Compound	Symmetry	System	Functional	Average isomer shift relative to CaSnO3 or SnO2 [mm/s]
Sn3P2Se6	P-3, #147	119Sn Mössbauer resonance	r²SCAN+rVV10	3.86